Computed values

With GGA-PBEsol, we obtain for substitutional yttrium in face-centered cubic rhodium metal (remark: this method missed its lab check) a relaxation volume ΔV_rel of 8.9 Å^3, a strain derivative of the formation energy under tensile biaxial strain in the (111) plane of -241 meV/% and a strain coefficient of the formation energy for uniaxial stress along [100], tension positive of -64 meV/%.
With DD-PBE0 on HSE06 geometries, we obtain for an oxygen vacancy paired with an oxygen vacancy in hafnium silicate [I41/amd, #141] (charge -3, spin 1/2, about C1 symmetry, nucleus: Si with 3 O at 1.71 to 1.75 Å, 2.66 Å from the atom with the most spin) a Voronoi atomic spin population ρ of 0.112 electrons.
With transition-state theory with Eckart tunneling on PW6B95-D3(BJ)//ωB97X-D3(BJ), we obtain for the gas-phase formation of W(SiHCl2)F5 and HF from WF6 and SiH2Cl2 by silylation (remark: not checked against measurements) a log10(k∞/cm³ molecule⁻¹ s⁻¹) at 100 °C of -42.4, a log10(k∞/cm³ molecule⁻¹ s⁻¹) at 200 °C of -36.5, a log10(k∞/cm³ molecule⁻¹ s⁻¹) at 300 °C of -32.6 and a log10(k∞/cm³ molecule⁻¹ s⁻¹) at 400 °C of -29.8.
With B2GP-PLYP-D3(BJ)//ωB97X-D3(BJ), we obtain for the gas-phase dissociative ionization e⁻ + Sn(NH2)3 → Sn(NH2)2 + NH2⁺ + 2 e⁻ (remark: not checked against measurements) a thermodynamic threshold (T = 0 K) of 12.23 eV.